crystal & case & method & ground-state Bader charge of O [e] & atoms-in-molecules (AIM) charge on O with the core vacancy present and its charge counted [e] & range of initial-state O 1s core-level shifts among like atoms (max − min) [eV] \\
\hline
hydroxylated α-cristobalite SiO$_{2}$(101) (single silanols, 4.9 OH/nm²) & surface O atom (bonded to H and Si, and to Sn of the adsorbate; 0.3 Å below the adsorbate-free surface's top heavy atom; one of 2 alike) beside intact adsorbed SnF4, coverage 0.61 × 10¹⁴ cm⁻² & r2SCAN on r2SCAN+rVV10 geometries & -1.45 & -1.02 & 0.15 \\